DFT results

NaBaBi (P4/nmm) | PBEsol | Hill-averaged shear modulus GH: 15.71 GPa | aggregate Young's modulus Y (VRH): 39.10 GPa | elastic stiffness constant C11: 51.42 GPa | elastic stiffness constant C12: 13.38 GPa | elastic stiffness constant C13: 17.02 GPa
PbLaAgSeTe2 (Cmcm) | r²SCAN+SOC | volume per atom: 30 Å³ per atom
ordered Sn0.6Ge0.4Te2 (P-3m1) | rVV10 (remark: doubtful) | c-axis length: 27.92 angstrom
In4HgSb4S (R3m) | WC (remark: doubtful: it includes the strain energy of another functional's geometry) | formation energy: -0.1 eV per atom
ZnLiZr2Sc8 (I4/mmm) | r2SCAN | volume per atom: 23 Å³ per atom
PdS2Cl6 (P-1), at a pressure of 1 GPa | HSE06+D3 | calculated min. direct gap: 3.011 eV
AlPOSe3 (P1) | MACE-MPA-0+D3(BJ) (machine-learned potential) (remark: without LO-TO splitting) | highest optical phonon frequency at Γ: 909 cm-1
eta-Sn4Au (Ccce), uniaxial strain ε = +1.5% along [100] | r2SCAN (remark: doubtful) | ΔE vs. the undeformed cell: 1.326 meV atom⁻¹
Rb2GeF2Cl4 (C2/m) | r2SCAN | volume per atom: 25 Å³ per atom
ZnRhV (P4/nmm), -2% (001) biaxial strain | r2SCAN | wavenumber of the lowest-lying optical phonon at the Brillouin zone centre (negative if imaginary): 94.58 cm-1
Cu2Ni3Ge (Cmmm) | PBEsol | a: 3.675 angstrom | length of lattice vector b: 10.83 angstrom | c-axis length: 3.350 angstrom | mass per unit volume: 9.363 g cm⁻³ | average nearest-neighbor distance ⟨dNN⟩: 2.451 angstrom
Zn4CuIrSi2 (P-6m2) | r2SCAN | electronic density of states near the Fermi level (within about 0.2 eV): 0.261 states/eV per atom